Relaxed structures from a DFT study of Sn on Ga's site at the perfect basal screw dislocation in GaN (P63mc)

They can include metastable forms and reference structures, such as a clean host or a free molecule. Learned potentials proposed many of the starting structures, and made any amorphous part.

The defect in the dipole's cell (Ga287N288Sn, charge +1), relaxed in r2SCAN:
576
Lattice="16.6421 -15.5336 1.5917 16.5744 15.5336 -1.592 0 0 12.7345" pbc="T T T"
N 23.264 7.461 -0.676
Ga 23.25 5.531 -0.555
Ga 10.366 8.081 -0.627
N 12.206 7.451 -0.474
Ga 21.423 8.106 -0.51
N 21.435 10.051 -0.492
Ga 12.211 10.666 -0.488
N 21.425 4.876 -0.395
Ga 12.219 5.5 -0.416
N 17.739 7.458 -0.405
Ga 15.897 8.091 -0.398
N 15.901 10.041 -0.401
Ga 17.739 10.681 -0.396
N 15.905 4.864 -0.311
Ga 17.737 5.509 -0.32
N 17.736 12.631 -0.322
Ga 15.899 13.264 -0.298
N 12.203 2.263 -0.182
Ga 21.346 2.933 -0.207
N 17.721 2.273 -0.13
Ga 15.887 2.915 -0.142
N 15.925 -0.318 0.139
Ga 17.75 0.325 0.117
N 21.437 -0.329 0.213
Ga 12.238 0.319 0.182
N 3.862 2.275 0.207
Ga 29.769 2.913 0.198
N 17.765 -2.905 0.326
Ga 15.925 -2.268 0.301
Ga 23.249 0.298 0.323
N 25.967 2.263 0.287
N 12.245 -2.916 0.39
Ga 21.451 -2.284 0.422
N 10.428 -0.322 0.378
Ga 10.412 -2.264 0.533
N 23.296 -2.889 0.626
Ga 7.61 2.904 0.561
N 7.613 4.854 0.611
Ga 26.052 5.499 0.629
N 10.404 -5.494 0.654
Ga 23.307 -4.852 0.655
N 27.012 -5.497 0.938
Ga 6.7 -4.841 0.941
Ga 24.203 8.101 0.893
N 6.691 -2.89 0.966
N 24.219 4.85 0.997
Ga 9.443 5.49 0.965
N 9.431 7.444 0.951
Ga 27.021 -2.272 1.058
Ga 24.195 2.905 1.139
N 20.499 7.464 1.096
Ga 13.135 8.086 1.125
N 13.138 10.036 1.109
Ga 20.503 10.686 1.117
N 28.851 -2.917 1.201
Ga 4.854 -2.267 1.176
N 27.032 -0.317 1.207
N 9.392 2.249 1.244
N 13.147 4.86 1.199
Ga 20.49 5.521 1.201
N 14.976 7.453 1.194
Ga 18.657 8.099 1.181
N 18.664 10.047 1.188
Ga 14.976 10.674 1.192
Ga 6.645 0.353 1.318
N 18.661 4.871 1.279
Ga 14.98 5.503 1.267
N 14.975 12.624 1.277
Ga 18.66 13.269 1.278
N 4.838 -0.318 1.391
Ga 28.852 0.314 1.405
N 20.451 2.271 1.412
Ga 13.132 2.913 1.4
Ga 18.626 2.922 1.447
N 32.538 -0.319 1.454
Ga 1.151 0.328 1.48
N 14.966 2.27 1.464
N 15.014 -13.267 1.724
N 18.679 -0.319 1.735
Ga 14.996 0.322 1.713
Ga 18.683 -12.612 1.751
N 13.173 -0.322 1.789
Ga 20.498 0.331 1.757
N 28.802 2.263 1.762
Ga 4.796 2.927 1.839
N 18.698 -10.662 1.911
Ga 15.023 -10.028 1.919
N 15.006 -2.909 1.908
Ga 18.686 -2.271 1.911
Ga 26.984 2.917 1.924
N 13.185 -10.675 1.984
Ga 20.536 -10.022 1.998
N 15.009 -8.08 1.992
Ga 18.694 -7.44 2.008
N 18.695 -5.489 1.999
Ga 15.009 -4.857 1.994
N 20.526 -2.905 2.015
Ga 13.168 -2.27 1.956
N 24.288 -0.315 2.027
Ga 9.444 0.322 1.961
N 6.59 2.244 2.025
N 20.534 -8.072 2.095
Ga 13.172 -7.442 2.061
N 13.17 -5.497 2.075
Ga 20.535 -4.86 2.074
N 9.462 -8.089 2.231
N 9.463 -2.903 2.166
Ga 24.246 -2.268 2.233
N 26.996 4.852 2.174
Ga 6.664 5.489 2.192
Ga 24.236 -7.45 2.301
N 24.242 -5.491 2.268
Ga 9.473 -4.849 2.26
N 7.634 -5.486 2.512
Ga 26.081 -4.86 2.518
Ga 7.64 -2.252 2.547
N 23.267 7.448 2.502
N 26.07 -2.904 2.607
N 10.388 4.852 2.597
Ga 23.265 5.501 2.603
Ga 10.366 8.081 2.556
N 12.207 7.45 2.709
Ga 21.429 8.099 2.673
N 21.436 10.048 2.691
Ga 12.212 10.666 2.695
N 3.923 -2.899 2.768
Ga 29.781 -2.274 2.819
N 7.687 -0.31 2.758
Ga 26.055 0.315 2.813
N 23.186 2.238 2.787
Ga 10.377 2.908 2.834
N 21.428 4.876 2.786
Ga 12.219 5.499 2.767
N 17.738 7.459 2.779
Ga 15.896 8.092 2.786
N 15.901 10.041 2.782
Ga 17.739 10.682 2.788
N 15.903 4.864 2.873
Ga 17.735 5.51 2.866
N 17.736 12.631 2.861
Ga 15.898 13.265 2.884
N 2.079 -0.315 3.046
N 29.783 -0.322 2.981
Ga 3.903 0.341 3.031
N 12.203 2.263 3.001
Ga 15.884 2.915 3.043
Ga 21.386 2.928 2.959
Ga 31.611 0.32 3.061
N 17.716 2.273 3.057
N 17.761 -13.26 3.321
Ga 15.935 -12.618 3.331
N 15.923 -0.319 3.323
Ga 17.748 0.325 3.301
N 21.443 -0.322 3.394
Ga 12.238 0.319 3.365
N 3.862 2.275 3.391
Ga 29.744 2.913 3.369
N 15.94 -10.67 3.498
Ga 17.777 -10.025 3.509
N 17.765 -2.905 3.51
Ga 15.925 -2.269 3.484
Ga 23.25 0.337 3.479
N 25.992 2.251 3.508
N 21.464 -10.656 3.591
Ga 12.258 -10.03 3.599
N 17.771 -8.076 3.593
Ga 15.932 -7.442 3.584
N 15.932 -5.493 3.587
Ga 17.77 -4.856 3.583
N 12.244 -2.917 3.574
Ga 21.457 -2.277 3.605
N 10.428 -0.322 3.562
N 12.239 -8.083 3.657
Ga 21.465 -7.445 3.701
N 21.468 -5.491 3.681
Ga 12.244 -4.862 3.672
Ga 10.412 -2.265 3.717
Ga 7.61 2.904 3.745
Ga 10.401 -7.446 3.811
N 10.403 -5.498 3.837
Ga 23.307 -4.854 3.839
N 23.296 -2.895 3.813
N 7.613 4.854 3.794
Ga 26.052 5.496 3.811
N 23.302 -8.09 3.871
N 27.013 -5.498 4.121
Ga 6.699 -4.841 4.126
N 6.69 -2.89 4.15
Ga 9.443 5.489 4.148
N 9.431 7.443 4.134
Ga 24.202 8.093 4.072
Ga 27.023 -2.274 4.24
Ga 24.214 2.906 4.238
N 24.222 4.852 4.176
N 20.501 7.462 4.279
Ga 13.135 8.085 4.308
N 13.139 10.034 4.292
Ga 20.504 10.683 4.3
N 28.854 -2.918 4.384
Ga 4.854 -2.267 4.36
N 27.038 -0.324 4.39
N 9.392 2.249 4.428
N 13.146 4.86 4.383
Ga 20.496 5.516 4.379
N 14.976 7.453 4.378
Ga 18.659 8.098 4.364
N 18.665 10.046 4.371
Ga 14.977 10.674 4.375
Ga 6.645 0.352 4.502
N 18.663 4.871 4.462
Ga 14.979 5.503 4.451
N 14.977 12.624 4.46
Ga 18.66 13.269 4.461
N 4.838 -0.318 4.574
N 32.538 -0.318 4.635
Ga 28.854 0.314 4.588
N 14.964 2.27 4.649
N 20.463 2.272 4.583
Ga 13.131 2.913 4.584
Ga 18.636 2.921 4.625
Ga 1.151 0.328 4.662
N 14.999 -13.264 4.902
Ga 18.683 -12.612 4.935
N 18.681 -0.318 4.917
Ga 14.994 0.322 4.897
Ga 20.501 0.334 4.935
N 13.172 -0.323 4.973
N 28.811 2.26 4.95
Ga 4.796 2.927 5.023
N 18.699 -10.662 5.094
Ga 15.018 -10.03 5.101
N 15.005 -2.91 5.091
Ga 13.168 -2.271 5.139
Ga 18.687 -2.27 5.093
Ga 9.444 0.322 5.145
Ga 26.993 2.911 5.104
N 13.18 -10.676 5.165
Ga 20.536 -10.022 5.182
N 15.007 -8.081 5.175
Ga 13.169 -7.445 5.242
Ga 18.695 -7.44 5.191
N 18.696 -5.49 5.183
Ga 15.008 -4.858 5.177
N 20.527 -2.904 5.197
N 24.295 -0.315 5.202
N 6.59 2.244 5.208
N 20.534 -8.073 5.278
N 13.17 -5.499 5.258
Ga 20.536 -4.859 5.256
N 9.462 -2.904 5.349
N 9.463 -8.09 5.416
Ga 9.472 -4.852 5.442
Ga 24.248 -2.266 5.412
N 26.997 4.85 5.359
Ga 6.664 5.488 5.376
Ga 24.236 -7.452 5.484
N 24.243 -5.495 5.451
N 7.634 -5.49 5.694
Ga 26.081 -4.862 5.7
Ga 7.64 -2.252 5.731
N 23.269 7.445 5.685
Ga 10.366 8.08 5.74
N 26.071 -2.908 5.79
N 10.388 4.851 5.781
Ga 23.268 5.498 5.773
N 7.687 -0.31 5.942
N 23.192 2.237 5.944
N 12.207 7.45 5.893
Ga 21.43 8.097 5.856
N 21.436 10.046 5.875
Ga 12.213 10.663 5.878
N 3.922 -2.9 5.951
Ga 29.784 -2.276 6.001
Ga 26.059 0.31 5.987
Ga 10.376 2.908 6.018
N 21.431 4.875 5.969
Ga 12.219 5.499 5.951
Ga 17.737 5.509 6.048
N 17.739 7.458 5.963
Ga 15.897 8.091 5.97
N 15.902 10.041 5.965
Ga 17.74 10.681 5.972
N 17.737 12.631 6.045
Ga 21.394 2.927 6.13
N 15.905 4.864 6.056
Ga 15.899 13.264 6.068
N 2.078 -0.315 6.229
N 29.788 -0.325 6.163
Ga 3.903 0.341 6.215
Ga 31.615 0.32 6.244
N 12.203 2.263 6.186
N 17.719 2.272 6.237
Ga 15.886 2.915 6.225
N 17.758 -13.259 6.502
Ga 15.929 -12.618 6.509
N 15.923 -0.319 6.506
Ga 12.238 0.319 6.549
Ga 17.748 0.325 6.482
Ga 29.754 2.913 6.548
N 21.446 -0.323 6.575
Ga 23.249 0.34 6.64
N 3.861 2.276 6.574
N 15.938 -10.67 6.679
Ga 17.776 -10.026 6.691
N 17.765 -2.905 6.692
Ga 15.925 -2.269 6.667
N 10.428 -0.323 6.745
N 26.006 2.248 6.701
N 21.464 -10.656 6.775
Ga 12.257 -10.031 6.781
N 12.239 -8.083 6.841
N 17.77 -8.076 6.776
Ga 15.931 -7.442 6.766
N 15.931 -5.493 6.77
Ga 17.77 -4.856 6.765
N 12.244 -2.917 6.757
Ga 21.458 -2.279 6.787
Ga 21.465 -7.446 6.884
N 21.468 -5.492 6.863
Ga 12.244 -4.862 6.855
Ga 10.412 -2.265 6.9
Ga 7.609 2.904 6.928
Ga 10.401 -7.445 6.992
N 10.403 -5.497 7.02
Ga 23.307 -4.857 7.02
N 23.297 -2.898 6.992
N 7.613 4.854 6.978
Ga 26.058 5.501 6.99
N 23.302 -8.09 7.055
N 27.014 -5.5 7.305
Ga 6.7 -4.843 7.308
N 6.69 -2.891 7.333
Ga 9.443 5.489 7.332
N 9.431 7.444 7.318
Ga 24.204 8.095 7.252
Ga 27.028 -2.282 7.419
Ga 24.235 2.913 7.368
N 24.225 4.854 7.359
Ga 4.854 -2.268 7.543
N 20.502 7.46 7.463
Ga 13.135 8.084 7.492
Ga 18.66 8.097 7.547
N 13.14 10.034 7.476
Ga 20.504 10.684 7.482
N 28.858 -2.921 7.567
N 27.048 -0.331 7.565
N 9.392 2.249 7.612
N 13.147 4.86 7.567
N 18.665 4.87 7.646
Ga 14.98 5.502 7.634
Ga 20.496 5.515 7.559
N 14.976 7.453 7.561
N 18.665 10.045 7.555
Ga 14.978 10.673 7.559
N 14.978 12.623 7.644
Ga 18.66 13.269 7.645
Ga 6.644 0.352 7.685
N 4.838 -0.318 7.758
N 32.539 -0.319 7.819
Ga 1.152 0.328 7.846
Ga 28.862 0.311 7.769
N 14.967 2.27 7.832
N 20.464 2.269 7.759
Ga 13.133 2.912 7.768
Ga 18.636 2.921 7.804
N 15.006 -13.265 8.085
Ga 18.682 -12.612 8.116
N 18.678 -0.32 8.099
Ga 14.996 0.322 8.08
Ga 20.496 0.33 8.11
N 28.826 2.259 8.133
N 13.173 -0.322 8.156
Ga 4.795 2.927 8.206
N 13.182 -10.675 8.348
N 18.698 -10.662 8.277
Ga 15.02 -10.03 8.284
N 15.006 -2.909 8.275
Ga 13.168 -2.27 8.322
Ga 18.685 -2.272 8.275
Ga 9.444 0.321 8.328
Ga 27.017 2.914 8.27
Ga 20.535 -10.022 8.365
N 15.008 -8.081 8.358
Ga 13.171 -7.444 8.425
Ga 18.694 -7.441 8.375
N 13.17 -5.498 8.442
N 18.695 -5.49 8.366
Ga 15.008 -4.858 8.36
Ga 20.535 -4.862 8.437
N 20.525 -2.908 8.376
N 24.307 -0.327 8.382
N 6.59 2.244 8.392
N 20.533 -8.072 8.462
N 9.462 -2.903 8.533
N 27.001 4.85 8.54
N 9.465 -8.088 8.6
N 24.243 -5.492 8.636
Ga 9.472 -4.85 8.624
Ga 24.253 -2.282 8.589
Ga 6.663 5.489 8.559
Ga 24.236 -7.451 8.668
N 7.634 -5.49 8.877
Ga 26.083 -4.865 8.884
Ga 7.64 -2.252 8.914
Ga 23.261 5.509 8.942
N 23.269 7.449 8.868
Ga 10.366 8.08 8.924
N 26.076 -2.91 8.973
N 10.388 4.852 8.965
Ga 21.428 8.1 9.039
N 3.923 -2.9 9.134
N 7.687 -0.31 9.126
N 23.178 2.207 9.113
Ga 12.219 5.499 9.135
N 12.207 7.45 9.077
N 17.739 7.457 9.146
N 15.902 10.04 9.149
N 21.436 10.047 9.058
Ga 12.214 10.663 9.063
Ga 29.784 -2.279 9.186
Ga 26.076 0.274 9.16
Ga 10.377 2.908 9.201
N 15.905 4.864 9.24
N 21.435 4.871 9.154
Ga 17.738 5.509 9.231
Ga 15.897 8.091 9.153
Ga 17.739 10.681 9.155
N 17.736 12.631 9.229
N 29.788 -0.327 9.349
Ga 21.375 2.924 9.31
Ga 15.899 13.264 9.252
N 2.078 -0.315 9.413
Ga 3.903 0.341 9.398
Ga 31.616 0.319 9.429
N 12.203 2.263 9.369
N 17.723 2.272 9.42
Ga 15.888 2.914 9.409
N 17.761 -13.26 9.686
Ga 15.934 -12.619 9.692
N 15.925 -0.319 9.69
Ga 12.238 0.319 9.733
Ga 17.751 0.324 9.667
Ga 29.765 2.913 9.733
N 21.425 -0.336 9.755
Ga 23.229 0.27 9.809
N 3.862 2.275 9.758
N 15.939 -10.67 9.862
Ga 17.776 -10.026 9.875
Ga 15.932 -7.442 9.95
Ga 17.77 -4.856 9.949
N 12.245 -2.916 9.941
N 17.766 -2.905 9.876
Ga 15.926 -2.269 9.851
N 10.428 -0.322 9.929
N 26.087 2.222 9.887
N 21.463 -10.656 9.958
Ga 12.265 -10.028 9.963
N 12.241 -8.082 10.025
N 17.77 -8.076 9.959
N 15.932 -5.493 9.954
N 21.468 -5.489 10.047
Ga 12.245 -4.86 10.039
Ga 21.448 -2.293 9.97
Ga 21.465 -7.445 10.068
Ga 10.412 -2.265 10.083
Ga 7.61 2.904 10.112
N 23.302 -8.089 10.239
Ga 10.405 -7.438 10.173
N 10.404 -5.493 10.203
Ga 23.307 -4.855 10.206
N 23.297 -2.891 10.177
N 7.613 4.854 10.162
Ga 26.088 5.522 10.172
Ga 24.202 8.096 10.439
N 27.013 -5.498 10.491
Ga 6.7 -4.842 10.491
N 6.691 -2.891 10.517
Ga 9.443 5.49 10.516
N 9.431 7.444 10.502
Ga 27.028 -2.285 10.608
N 24.226 4.919 10.555
N 20.502 7.462 10.646
Ga 4.854 -2.267 10.726
Sn 24.258 2.852 10.718
Ga 20.496 5.518 10.744
N 14.976 7.453 10.745
Ga 13.135 8.085 10.676
Ga 18.659 8.098 10.731
N 13.139 10.035 10.661
N 18.665 10.046 10.738
Ga 14.977 10.673 10.743
Ga 20.503 10.686 10.666
N 28.858 -2.921 10.752
N 27.041 -0.335 10.759
N 9.392 2.249 10.795
N 13.147 4.86 10.751
N 18.666 4.869 10.829
Ga 14.98 5.503 10.818
N 14.977 12.623 10.829
Ga 18.659 13.269 10.829
N 4.838 -0.318 10.941
Ga 6.645 0.353 10.869
N 32.538 -0.319 11.005
Ga 1.152 0.328 11.03
Ga 28.861 0.303 10.955
N 14.967 2.27 11.015
N 20.47 2.271 10.952
Ga 13.133 2.913 10.951
Ga 18.636 2.92 10.99
N 15.012 -13.266 11.269
Ga 18.683 -12.612 11.301
N 13.174 -0.322 11.34
N 18.682 -0.318 11.285
Ga 14.996 0.322 11.264
Ga 20.503 0.329 11.306
N 28.853 2.252 11.323
Ga 4.795 2.927 11.39
N 13.184 -10.675 11.532
N 18.698 -10.661 11.461
Ga 15.023 -10.029 11.468
Ga 20.536 -10.021 11.549
N 15.009 -8.08 11.542
Ga 15.009 -4.857 11.544
N 15.007 -2.909 11.459
Ga 13.169 -2.27 11.506
Ga 18.685 -2.271 11.461
Ga 9.444 0.322 11.512
Ga 27.074 2.919 11.501
N 20.534 -8.072 11.646
Ga 13.172 -7.442 11.609
Ga 18.694 -7.441 11.558
N 13.17 -5.497 11.625
N 18.695 -5.49 11.55
Ga 20.534 -4.862 11.624
N 20.524 -2.908 11.565
N 24.281 -0.296 11.573
N 6.59 2.244 11.575
N 9.463 -2.904 11.717
N 27.007 4.854 11.725
Ga 6.663 5.489 11.743
N 9.469 -8.078 11.783
N 24.242 -5.492 11.82
Ga 9.473 -4.85 11.809
Ga 24.247 -2.264 11.778
Ga 24.236 -7.451 11.852
N 7.634 -5.49 12.062
Ga 26.08 -4.861 12.069
Ga 7.64 -2.252 12.098
N 10.388 4.852 12.148
N 26.068 -2.903 12.158
N 3.922 -2.899 12.318
N 7.687 -0.31 12.309
Ga 29.783 -2.278 12.372
Ga 26.063 0.306 12.355
N 23.144 2.221 12.43
Ga 10.377 2.908 12.385
N 29.786 -0.327 12.536
N 2.078 -0.315 12.597
Ga 3.903 0.341 12.582
Ga 31.614 0.318 12.614
N 17.761 -13.26 12.871
Ga 15.934 -12.619 12.879
N 15.939 -10.67 13.047
N 21.463 -10.656 13.142
Ga 17.777 -10.025 13.059
N 17.771 -8.076 13.144
Ga 15.932 -7.441 13.134
N 15.932 -5.493 13.138
Ga 17.77 -4.856 13.134
Ga 12.272 -10.023 13.151
N 12.242 -8.08 13.209
N 21.469 -5.489 13.232
Ga 12.245 -4.86 13.223
Ga 21.465 -7.444 13.252
N 23.302 -8.089 13.422
Ga 10.404 -7.439 13.365
